HSE06 on r2SCAN geometries predicts that an O atom (bonded to 2 In and 1 Ga; 2.95 Å from the defect) at interstitial H (charge +1; as a hydroxyl; nearest metals In at 2.5 Å, In at 2.5 Å, Zn at 2.6 Å, In at 2.7 Å and In at 2.7 Å) in low-density a-InGaZnO4 (ρ = 4.75 g/cm³) (remark: such values missed their lab check; a learned potential made the glass) has a ¹⁷O NMR quadrupolar coupling parameter C_Q of 4.79 MHz.